Calculated properties

formula & space group & theory & remark & conduction-band effective mass [mₑ] \\
\hline
CsHgBrCl$_{2}$ & P2$_{1}$/m, monoclinic & LAK & - & 0.66 \\
Na$_{2}$TaNbO$_{6}$ & Imm2, orthorhombic & r²SCAN & - & 0.49 \\
GaAl$_{3}$As$_{2}$Sb$_{2}$ & Cm, monoclinic & r²SCAN & - & 0.13 \\
Ag$_{2}$CdSiSeTe$_{3}$ & Cm, monoclinic & HISS & - & 0.14 \\
BaCdTe$_{2}$ & I-4m2, tetragonal & SCAN+rVV10 & - & 0.40 \\
ordered Mg$_{0.4}$Zn$_{0.6}$Se & R3m, rhombohedral & rMGGAC & - & 0.20 \\
CaZn$_{3}$O$_{4}$ & R-3m, rhombohedral & PBEsol & - & 0.25 \\
Ca$_{2}$MgTe$_{3}$ & P-3m1, trigonal & WC & - & 0.37 \\
GaAl3AsP2Sb & Cm & r²SCAN+D3(BJ) & - & 0.22 \\
Cs$_{2}$BaSrF$_{6}$ & Fm-3m, cubic & MS1 & - & 0.49 \\
BaGa2O4 & P6322 & r²SCAN & - & 0.38 \\
AuAlSe2 & R-3m & PBEsol & - & 0.15 \\
KAgAl2S4 & I-42m & AK13 & - & 0.54 \\
TeAsI & P3m1, trigonal & r²SCAN+D3(BJ) & doubtful & 0.89 \\
Ge$_{2}$O$_{3}$ & P2$_{1}$/c, monoclinic & TASK & - & 0.90 \\
BaMg3S4 & P63/mmc & PBEsol & - & 1.01 \\
BeZn$_{3}$S$_{3}$Se & R3m, rhombohedral & AM05 & - & 0.19 \\
Fr$_{2}$K$_{2}$OBrCl & I4mm, tetragonal & rSCAN & - & 0.35 \\
Rb$_{2}$Cs$_{2}$ThO$_{4}$ & C2/m, monoclinic & r²SCAN+D4 & - & 0.56 \\
MgHfF$_{6}$ & C2/m, monoclinic & r²SCAN+D3(BJ)-ATM & - & 0.60 \\
GeHfN$_{2}$O & Cm, monoclinic & r²SCAN & - & 0.43 \\
RbAu$_{3}$Si & R3m, rhombohedral & HISS & doubtful: the gap is so narrow that the bands may be inverted & 0.28 \\
HfGeO$_{4}$ & P-42$_{1}$m, tetragonal & WC & - & 0.40 \\
CsRbK$_{2}$MgAs$_{2}$ & R3m, rhombohedral & r²SCAN & - & 0.25 \\
ordered Mg$_{0.8}$Zn$_{0.2}$O & R3m, rhombohedral & PBEsol & - & 0.31 \\
CaSrZnN$_{2}$ & I4mm, tetragonal & PBEsol & - & 0.35 \\
AgAuZnCl$_{4}$ & I-4, tetragonal & WC & - & 0.36 \\
K$_{2}$Sb$_{2}$STe$_{2}$Se & P1, triclinic & PBEsol & - & 0.40 \\
Be$_{2}$Hg$_{2}$Se$_{3}$S & Pm, monoclinic & r²SCAN & - & 0.16 \\
Ac$_{2}$NTeI & C2/m, monoclinic & r²SCAN & - & 0.38 \\
Cu$_{2}$AlGaI$_{8}$ & C2, monoclinic & BEEF-vdW & - & 0.80 \\
Ag$_{3}$PS$_{2}$Te$_{2}$ & C2, monoclinic & r²SCAN & - & 0.24 \\